Computed values

crystal & functional & result \\
\hline
indium arsenide (110) contacted by dysprosium & r²SCAN & interfacial energy per unit area (γ$_{int}$) -3.77 J m-2 \\
vertical cadmium iodide/PtSeS heterostructure of monolayers & r2SCAN+rVV10 & E$_{b}$ 11.8 meV/Å^2; interlayer separation 3.52 Å; interfacial dipole -0.167 eV \\